{"formula": "PbClF(001) (P4/nmm) grown on Ge(100) (Fd-3m)", "xc": "r²SCAN+rVV10 with HSE06 band edges", "valence offset (film less substrate) [eV]": -2.83, "conduction offset (film less substrate) [eV]": 0.787}
{"formula": "RhF3(0001) (R-3c) grown on SnSe(100) (Pnma)", "xc": "r²SCAN+rVV10 with HSE06 band edges", "valence offset (film less substrate) [eV]": -1.62, "conduction offset (film less substrate) [eV]": 0.604}
{"formula": "SrF2(111) (Fm-3m) grown on La2O2S(0001) (P-3m1)", "xc": "r²SCAN+rVV10 with HSE06 band edges", "valence offset (film less substrate) [eV]": -3.73, "conduction offset (film less substrate) [eV]": 1.26}
{"formula": "HfS2(0001) (P-3m1) grown on BN(100) (F-43m), lattice match 2", "xc": "r²SCAN+rVV10 with HSE06 band edges", "valence offset (film less substrate) [eV]": -0.186, "conduction offset (film less substrate) [eV]": -4.13}